Simulation summary

| Formula | Case | Method | Remark | Change in transition-state energy from the clean surface, with both energies relative to the gas [eV] |
|---|---|---|---|---|
| reaction (CH3)2NNH2* → N(CH3)2* + NH2* on Ru(0001) precovered with 1.3 dmbd per nm² | 1.59 nm² cell, dmbd: 2,3-dimethylbutadiene | RPBE//rev-vdW-DF2 | the clean surface's cell may differ in width | 0.43 |
| reaction Ni(CH2CHCH2)(Cp)* → Ni(CH2CHCH2)* + (Cp)* on Al/Ni-terminated NiAl(110) precovered with 12.8 Al per nm² | A = 0.94 nm² | RPBE//rev-vdW-DF2 | the barrier may be far too high, as the path may not begin at the reactant's lowest pose; the saddle has no imaginary mode on a rigid slab; DFT didn't follow the whole path; it binds differently on the clean surface; the clean surface's value is doubtful | -1.66 |
| CH3OH* dissociation to CH3O* and H* on Rh(111) with 1.9 preadsorbed methylcyclopentadienyl groups per nm² | A = 1.57 nm² | r2SCAN+rVV10//rev-vdW-DF2 | the same calculation in rev-vdW-DF2 missed its lab check on clean surfaces' barriers; the slab's lower magnetic state isn't used; it binds differently on the clean surface; the clean surface's cell may differ in width | -0.06 |
| reaction MoH2(EtCp)2* + O* → MoH2(cyclo[C(CHCH3)CHCHCHCH])(EtCp)* + OH* on Mo(110) precovered with 9.1 O per nm² | A = 1.75 nm² | r2SCAN+rVV10//rev-vdW-DF2 | the same calculation in rev-vdW-DF2 missed its lab check on clean surfaces' barriers; the clean surface's cell may differ in width | 1.63 |